Formula & Space group & Case & Method & Result \\
\hline
Ca₂MgNi₂ intermetallic & C2/m, monoclinic & Zn_{Mg}, 1 in every 7 substituted & DFT-r2SCAN & near-Fermi-level density of states (DOS, window half-width ≈ 0.4 eV) 0.478 states/eV per atom \\
CoFe intermetallic & P4mm, tetragonal & Bᵢ⁰, supercell of 32 atoms & DFT-r2SCAN & near-Fermi-level density of states (DOS, window half-width ≈ 0.4 eV) 0.467 states/eV per atom; degree of spin polarisation around EF -45.34 %; total spin moment per cell 73.84 Bohr magnetons; largest local spin magnetic moment μ_spin 3.046 Bohr magnetons \\